Calculated properties

DFT (r2SCAN) predicts that an In atom (bonded to 6 O; 3.99 Å from the defect) at an O vacancy holding one H (charge +1; as H on metal; the missing O was bonded to 1 In, 1 Ga and 2 Zn; nearest metals Zn at 1.6 Å, In at 2.2 Å, Zn at 2.6 Å, Ga at 3.1 Å and In at 3.4 Å) in a-InGaZnO₄ cooled at a rate of 270 × 10¹² K/s (remark: such values missed their lab check, which had only other elements; a learned potential made the glass; includes a lasting rearrangement of the glass) has a nuclear quadrupole interaction constant C_Q(¹¹⁵In) of 235 MHz and an electric-field-gradient (EFG) asymmetry η of 0.55.